{"compound": "(0 0 1)-oriented fcc La surface", "system": "10.3 Å film", "method": "RPBE", "work function φ [eV]": 2.6, "experiment": "La (α, hexagonal, P63/mmc): work function = 3.5 eV"}
{"compound": "(1 0 0)-oriented orthorhombic TiCoSi surface", "space_group": "No. 62", "system": "6.1 Å film", "method": "DFT-PBE", "γ_surf [J/m2]": 2.6}
{"compound": "TaNb3P4", "space_group": "Pmm2", "method": "PET-OMat-S (machine-learned potential)", "mean atomic volume [A^3/atom]": 16}
{"compound": "diamond-cubic Ge", "space_group": "Fd-3m", "method": "DFT-PBE", "B0 [GPa]": 60, "experiment": "bulk modulus = 76.8 GPa"}
{"compound": "(1 0 0)-oriented MnP-type NiSi surface", "system": "10.2 Å film", "method": "DFT-PBEsol", "γ_surf [J/m2]": 2.4}
{"compound": "monoclinic TiMnIr2Br12", "space_group": "No. 5", "method": "vdW-DF-cx", "remark": "doubtful", "conduction-band effective mass [m_0]": 2.65}
{"compound": "tetragonal HfZrO4", "space_group": "No. 88", "system": "neutral Hf-site vacancy (VHf), 24-atom cell", "method": "DFT-PBE", "mean outward NN displacement Δr around the defect [angstrom]": 0.212, "maximum host-atom displacement [angstrom]": 0.272}
{"compound": "tetragonal AlInGa6As8", "space_group": "No. 121", "method": "PET-MAD-S 1.6 (machine-learned potential)", "formation energy from the elements [eV per atom]": -0.4}
{"compound": "trigonal SnSi4C5", "space_group": "No. 156", "system": "neutral Si self-interstitial (Si_{i}), 30-atom cell, from the pure elements", "method": "DFT (LDA)", "remark": "doubtful: it includes the strain energy of another functional's geometry", "energy of formation [eV]": 5.6}
{"compound": "rhombohedral InGaAl2O6", "space_group": "No. 146", "system": "neutral Ga self-interstitial (Ga_{i}), 40-atom cell", "method": "DFT-PBE", "maximum host-atom displacement [angstrom]": 0.430}
{"compound": "tetragonal BaPbTi2O6", "space_group": "No. 107", "method": "DFT-PBEsol", "a-axis lattice constant [angstrom]": 5.551, "c lattice constant [angstrom]": 8.218}
{"compound": "monoclinic Zn2As3I", "space_group": "No. 15", "method": "DFT-PBE", "mean atomic volume [A^3/atom]": 24}